Computed values

When the (11-20) surface plane of trigonal Mg2PbF6 (space group P-31m, #162) (10.6 Å thick) is calculated with PBEsol, the electron affinity is 2.48 eV.